First-principles data

r2SCAN shifted to the HSE06 gap predicts that Sr₂BN₂Cl [#62] has a refractive index n along [100] at λ = 589 nm of 1.85, a b-axis refractive index at 589 nm of 1.82 and an index of refraction along c at a wavelength of 589 nm of 1.97.
DFT-r2SCAN predicts that MnNi₅S [#123] has a shear modulus of 78.9 GPa, an E-modulus of 206 GPa, a Poisson ratio (ν) of 0.31, a density of 7.85 g/cc, a bulk modulus under hydrostatic loading of 177 GPa and a universal elastic anisotropy (AU) of 0.43.